Calculated properties

Within r2SCAN+rVV10, a C atom (in C2H6AlO; bonded to 2 H, C and Al) of the adsorbed product of the step O-AlEt2* + H2O → O-AlEt(OH)* + C2H6 (earlier: AlEt3 monomer binds at O-H and loses Et as C2H6) on α-cristobalite SiO2(101) with 4.9 single silanols per nm² (coverage 0.61 per nm²) (remark: the product may have lower forms) is found to have a C-H bond distance of 1.10 Å, a bond distance R(C–C) of 1.54 Å, a C-Al bond distance of 1.95 Å and a height along the surface normal, measured from the adsorbate-free slab's topmost heavy atom of 2.2 Å.

Within LAK on r2SCAN geometries, an O atom (bonded to 1 In, 1 Ga and 2 Zn; 3.40 Å from the defect) at an O vacancy holding one H (charge +1; as H on metal; the missing O was bonded to 2 In and 2 Zn; nearest metals In at 2.0 Å, Zn at 2.2 Å, Zn at 2.2 Å, In at 2.6 Å and Zn at 3.2 Å) in InGaZnO4 (amorphous) (remark: such values missed their lab check; a learned potential made the glass) is found to have an oxygen-17 quadrupolar coupling C_Q of -3.00 MHz.